DFT results

## NiAg2Sr2O2Se2 in No. 139
MS-PBEl results
density of states within about 0.2 eV of the Fermi level: 0.217 states/eV per atom
spin polarisation near the Fermi level: -75.32 %
largest spin moment on one atom: 1.502 μB

## InMg2SrGe in No. 107
DFT-LDA results
density of states within about 0.2 eV of the Fermi level: 0.271 states/eV per atom

## MgSe2 in Pnnm
r2SCAN meta-GGA results
remark: without LO-TO splitting
top optical phonon: 279 cm-1

## La2NaC3O9F in No. 187
SevenNet-l3i5 (machine-learned potential) results
volume: 12.5 Å³/atom

## CaO2 in No. 63
r2SCAN meta-GGA results
lattice constant a: 4.479 Å
lattice constant b: 8.215 Å
lattice constant c: 4.558 Å
density: 2.855 g/cm³
mean distance to the nearest neighbour: 1.789 Å
lab value: CaO2 (I4/mmm): density 3.23 g/cm³

## YK2O6I in No. 225
TASK results
calculated band gap: 3.62 eV

## Zn2HgBeS4 in No. 160, uniaxially strained by +1.5% along [1-100]
DFT (PBEsol) results
volume: 19.4 Å³/atom

## Zr5Hg in P4/mmm
DFT-LDA results
energy of formation: -0.13 eV/atom

## Sc2InC in R-3m
SevenNet-0 (machine-learned potential) results
remark: without LO-TO splitting
top optical phonon: 452 cm-1

## Zn3NaKO4 in No. 8
DD-RSH-CAM results
calculated smallest direct gap: 4.604 eV

## InSc in No. 123
HSE06 hybrid DFT results
volume: 22.3 Å³/atom

## Sn3Ge2S10 in P-3m1
HSE06 hybrid DFT results
calculated band gap: 1.50 eV